First-principles data

At the RPBE + harmonic transition-state theory on rescaled r2SCAN geometries and vibrations level, B_i diffusion in RuO2 [P42/mnm] (fastest direction: [001]) (remark: not checked against measurements; run without spin, though r2SCAN would give the crystal moments) shows a log10 of the diffusion coefficient in m²/s at 100 °C of -22.3, a log10 of the diffusion coefficient in m²/s at 400 °C of -15.1, a log10 of the diffusion coefficient in m²/s at 800 °C of -11.7, an apparent activation energy of the diffusion coefficient at 400 °C of 1.21 eV and a log₁₀ of the diffusivity prefactor in m²/s at 400 °C of -6.0.
According to PBEsol + harmonic transition-state theory on rescaled r2SCAN geometries and vibrations, C migration by the interstitial mechanism in Ta4N5 [I4/m] (on the way C takes a site of N and pushes that atom out, in the slowest direction, within the (001) plane) (remark: not checked against measurements; most of the impurity would be trapped at vacancies, so a measured diffusivity would be lower) has a log10 of the diffusion coefficient in m²/s at 100 °C of -56.6, a log10 of the diffusion coefficient in m²/s at 400 °C of -33.7, a log10 of the diffusion coefficient in m²/s at 800 °C of -23.1, an apparent activation energy of the diffusion coefficient at 400 °C of 3.80 eV and a log₁₀ of the diffusivity prefactor in m²/s at 400 °C of -5.2.
According to RPBE + harmonic transition-state theory on rescaled r2SCAN geometries and vibrations, Cl_i diffusion in Al3Nb [I4/mmm] (direction of minimum diffusion coefficient: [001]) (remark: not checked against measurements; most of the impurity would be trapped at vacancies, so a measured diffusivity would be lower) has a log10 of the diffusion coefficient in m²/s at 100 °C of -19.1, a log10 of the diffusion coefficient in m²/s at 400 °C of -13.6, a log10 of the diffusion coefficient in m²/s at 800 °C of -11.1, an apparent activation energy of the diffusion coefficient at 400 °C of 0.90 eV and a log₁₀ of the diffusivity prefactor in m²/s at 400 °C of -6.9.
According to PBEsol + harmonic transition-state theory on rescaled r2SCAN geometries and vibrations, F_i diffusion in TiRu [Pm-3m] (remark: not checked against measurements; most of the impurity would be trapped at vacancies, so a measured diffusivity would be lower) has a log10 of the diffusion coefficient in m²/s at 100 °C of -15.1, a log10 of the diffusion coefficient in m²/s at 400 °C of -11.7, a log10 of the diffusion coefficient in m²/s at 800 °C of -10.1, an apparent activation energy of the diffusion coefficient at 400 °C of 0.56 eV and a log₁₀ of the diffusivity prefactor in m²/s at 400 °C of -7.5.